Simulation summary

We ran r2SCAN+rVV10 on wz-AlN:Zn,Ti with 16.7% Zn and 16.7% Ti as percentages of all cation sites ((0001) layer biaxially strained by +1%, one quasi-random Al32Zn8Ti8N48 structure, one polar domain) (remark: this method missed its lab check) and found that its piezoelectric constant d33,f of a clamped film (along its normal) is 7.09 pm/V.
We ran transition-state theory on r2SCAN-D4//PBE0-D3(BJ) on the gas-phase reaction InH2(NHMe) → InH + MeNH2 (remark: not checked against measurements) and found that its log10 of the high-pressure rate constant in s⁻¹ (200 °C) is -6.5, its log10 of the high-pressure rate constant in s⁻¹ (300 °C) is -3.0 and its log10 of the high-pressure rate constant in s⁻¹ (400 °C) is -0.5.
When the etch step NF3(g) → F (on 1 In) + NF2 (on 1 P) (NF3 breaking its N-F bond) on clean InP(110) slab (A = 1.47 nm² per surface cell) is calculated with RPBE//r2SCAN+rVV10 (remark: not checked against measurements), the activation barrier (from the adsorbed state) is 0.19 eV, the transition-state energy (relative to the separated reactants) is 0.36 eV, the reverse barrier is 1.86 eV and the overall barrier (largest rise from any state to a later one) is 0.36 eV.
We ran detailed balance with unit sticking on rev-vdW-DF2 on C2H2 adsorbed on W(110) (remark: this method missed its lab check on binding energies) and found that its log10 of the desorption rate constant in s⁻¹ (200 °C) is -30.6, its log10 of the desorption rate constant in s⁻¹ (300 °C) is -22.2 and its log10 of the desorption rate constant in s⁻¹ (400 °C) is -16.4.
We ran transition-state theory on CCSD(T)//PBE0-D3(BJ) on the gas-phase reaction Sn(nBu)Cl3 → SnHCl3 + C4H8 (C4H8: 1-butene) (remark: not checked against measurements) and found that its log10 of the high-pressure rate constant in s⁻¹ (200 °C) is -19.4, its log10 of the high-pressure rate constant in s⁻¹ (300 °C) is -13.7 and its log10 of the high-pressure rate constant in s⁻¹ (400 °C) is -9.6.
We ran r2SCAN + T-matrix on a Ru atom occupying an Al lattice site (RuAl) in wurtzite AlN (q = +1) (remark: not checked against measurements; the defect's scattering is probably a little low; a weak resonance can come from the cell's size) and found that its resonant phonon-scattering frequency is 2.8 THz.
We ran PBE0-D3(BJ) on r2SCAN+rVV10 geometries on the reaction Si-N + HCl → Si-Cl + H-N of one molecule with one Si-N bond in amorphous SiOCN with 11% H (modelled as Si40O40N18C10H14) (at one 1.72 Å bond picked as typical, with the attacked Si bonded to 2 O and 2 N, and the leaving N to 3 Si at angles of 122° and 127° to the bond) (remark: the glass is a bond-switching model) and found that its calculated gap of the cell at Γ (before the molecule comes) is 6.04 eV and its calculated gap of the cell at Γ (with the molecule beside it, before it reacts) is 6.03 eV.
When self-trapped holes (a peroxide at charge +2) in amorphous InGaZnO4 (on atoms within a few Å of an O site at the top of the valence band, originally bonded to Zn at 1.87 Å, Zn at 1.90 Å, In at 2.06 Å) is calculated with HSE06 (relaxed in HSE06) (remark: a learned potential made the glass; not checked against measurements, and a related check on crystals missed; one site in one model; a lower form of another sort isn't counted), the effective correlation energy U is -0.65 eV.
We ran RPBE//rev-vdW-DF2 on surface-bound SiI2 on (10-11)-oriented hexagonal MoSi2 with silicon termination (remark: the same calculation in rev-vdW-DF2 missed its lab check on binding energies; the surface itself rearranges) and found that its harmonic free energy of adsorption at 10 Pa (200 °C) is -0.25 eV, its harmonic free energy of adsorption at 10 Pa (300 °C) is 0.02 eV and its harmonic free energy of adsorption at 10 Pa (400 °C) is 0.29 eV.
We ran r2SCAN+rVV10//rev-vdW-DF2 on the surface reaction Ti(CH3CH(CH2)CH3)Br3(ads) + H(ads) → TiBr3(ads) + CH3CH(CH3)CH3(ads) on aluminum-terminated Al3Ti(110) (remark: the same calculation in rev-vdW-DF2 missed its lab check) and found that its activation barrier from the separately adsorbed reactants is 0.81 eV.
We ran r²SCAN on an ordered alloy with Sn on 1 of 32 Si sites in Si (Fd-3m) (neutral Si31Sn cell of symmetry I-43m, in shear on (111) along [11-2], other stresses relaxed) and found that its distance between the Si-Sn neighbours that the load stretches most (at 38.5% shear strain) is 2.690 Å and its distance between the Si-Sn neighbours that the load stretches most (at 42% shear strain) is 2.727 Å.
When 4-layer WS2 with AbA BcB AbA BaB stacking (atomic planes listed from the bottom, A/B/C for anions and a/b/c for cations) is calculated with rev-vdW-DF2 (remark: not checked against measurements), the valence band maximum relative to the vacuum above is -5.355 eV and the conduction band minimum relative to the vacuum above is -4.244 eV.